Calculated properties

Calculations on the (10-10) surface of 2H-ZnS (thickness t = 6.7 Å) with PBE0@PBE yield an ionization energy of 7.2 eV. Experiment gives ZnS (phase not stated) an ionisation energy of 7.5 eV (photothreshold).